Simulation summary

Q: What does HSE06-D3(BJ)//r2SCAN+rVV10 with a ωB97M-V cluster correction give for the etch step (*Si)3Si• + SF6(g) → (*Si)3SiF + SF5(g) (the dangling bond taking F from SF6) on H-Si(111) surface with each top Si atom singly terminated (1.15 nm² cell) (remark: not checked against measurements)?
A: The pre-reaction adsorption energy (negative = favorable) is -0.17 eV, the ΔE (separated reactants → separated products) is -1.40 eV, the energy change on forming the adsorbed products from the separated reactants is -1.66 eV and the energy required to desorb the volatile reaction product is 0.26 eV.

Q: What does ωB97M-V//r2SCAN+rVV10 give for the reaction H2(g) + Br* → H* + HBr(g) (exchange with a surface group; the two bonds swap partners) at a surface Ge atom on (2×1) phase of Br-covered Ge(001) (2.56 nm² cell) (remark: not checked against measurements)?
A: The adsorption energy prior to reaction, negative for binding is -0.04 eV, the ΔE_rxn from the separated reactants to the separated products is 0.64 eV, the pre-desorption reaction energy, from separated reactants to adsorbed products is 0.47 eV and the energy needed to release the adsorbed product into the gas phase is 0.18 eV.